First-principles data

We ran DFT (LDA) on AgMnF3 (Pm-3m) and found that its bulk modulus K is 111 GPa. We ran DFT-r2SCAN on Nb3MoC4 (#139) and found that its bulk modulus K is 320 GPa. We ran PET-OMAD-S (machine-learned potential) on InAl5As4Bi2 (P3m1) and found that its bulk modulus K is 54 GPa. When WZrSTe3 (P3m1) is calculated with rev-vdW-DF2, the bulk modulus K is 35 GPa.